rev-vdW-DF2 predicts that Tl2HgO2 (Cmce) has a ΔEf of -0.52 eV per atom.

r2SCANh gives Ba2Cu2ThS5 (C2/m) a ΔEf of -1.87 eV per atom.